First-principles data

compound, space group, system, method, remark, total spin magnetic moment of the cell [μB], largest on-site spin moment [μB]
orthorhombic Ga4P2AsSb, No. 17, "Sn_As center, sublattice concentration 1/4", DFT-LDA, doubtful, 0.000, 0.000